First-principles data

Y4P3 [R-3m]
functional: DFT-r2SCAN
λ⟨ω²⟩ (r2SCAN, with any SOC correction): 71 meV²
ω_log (r2SCAN, with any SOC correction): 17.3 meV

Pt8 V1(110) [#139]
functional: DFT-r2SCAN
surface formation energy: 1.9 J m-2

Al1 Cu2 Ga1 Te4 [#82]
functional: PBEsol, with HSE06's band energies
remark: not converged
τ_m (electrons): 110 fs
electron mobility along the highest-mobility axis (full matrix elements): 720 cm²/Vs
μ_e ⊥ c (tetragonal, trigonal or hexagonal): 720 cm²/Vs
n-type weighted mobility: 200 cm²/Vs
c-axis electron mobility (tetragonal, trigonal or hexagonal): 620 cm²/Vs

Cu2 Ge1 S2 Te2 Zn1 [#31]
functional: phonons at Γ and the response to a field (r2SCAN)
total (electronic + ionic) dielectric constant passed to AMSET: 12.0
effective phonon energy for polar optical scattering: 28 meV